DFT results

Calculations on SiH3 on Mo(321) (in-plane cell area 1.11 nm²) with rev-vdW-DF2 yield a WF at 0.9 per nm² of 4.53 eV, an adsorbate Bader charge, averaged over the adlayer, at 0.9 adsorbates/nm² of -0.60 e, a WF at 2.7 per nm² of 4.65 eV, an adsorbate Bader charge, averaged over the adlayer, at 2.7 adsorbates/nm² of -0.61 e, a WF at 7.2 per nm² of 4.71 eV and an adsorbate Bader charge, averaged over the adlayer, at 7.2 adsorbates/nm² of -0.38 e. With rev-vdW-DF2//r2SCAN+rVV10, we obtain for ruthenium (0001) surface, bare before adsorption, with 5.3 × 10¹⁴ Cl atoms/cm² adsorbed (surface area of 0.76 nm² per cell) (remark: r2SCAN+rVV10 missed its lab check on level shifts) a Φ of 5.02 eV and a change in surface work function compared with the surface before modification of -0.21 eV.